Computed values

| compound | case | method | remark | XPS chemical shift of Ti 2p3/2 from the substrate component [eV] | initial-state contribution to the Ti 2p3/2 core-level shift relative to the substrate peak [eV] | final-state relaxation term in BE(Ti 2p3/2) − BE(substrate Ti 2p3/2) [eV] |
|---|---|---|---|---|---|---|
| hydroxylated anatase TiO2(001), with 4.7 terminal OH per nm² | surface Ti atom (bonded to 5 O, and to N of the adsorbate; 1.5 Å below the adsorbate-free surface's top heavy atom) beside intact adsorbed SiMe3(NMe2), coverage 0.78 per nm² | r²SCAN ΔSCF on r²SCAN+rVV10 geometries | its lab check passed, but had no case like this; the real surface's full reconstruction is left out; at best metastable, as a reacted form is lower; less sure for a transition metal in a compound | -0.18 | -0.20 | 0.02 |
| clean C54 TiSi2(001) surface | surface Ti atom (bonded to 7 Si, and to O of the adsorbate; 0.1 Å below the adsorbate-free surface's top heavy atom) beside reacted NO (split into N (on Si and Ti) and O (on Si and Ti)), surface concentration Γ = 0.64 nm⁻² | r²SCAN ΔSCF on r²SCAN+rVV10 geometries | its lab check passed, but had no case like this; the thin slab distorts; the surface is metastable, as it has a lower form; other products may be lower | 0.39 | 0.75 | -0.36 |